DFT results

crystal; system; method; average length of the stretching bonds [Å]
α-cristobalite SiO2(101) slab bearing 4.9 single silanols (≡Si-OH) per square nanometer of surface; "band of the C-C stretch of CH3 bonded to C (mixed with the N-C stretch of CH2 bonded to C and N; rock of CH3 bonded to C; the lower in wavenumber of 2 such; one mode per cell) at the reacting site before the step O-Hf(NEtMe)(OH)2* + H2O → O-Hf(OH)3* + HNEtMe (earlier: Hf(NEtMe)4 binds at O-H and loses NEtMe as HNEtMe, then H2O replaces the grafted group's NEtMe with OH, releasing HNEtMe (twice)), in-plane cell area of 1.6 nm²"; rev-vdW-DF2; 1.531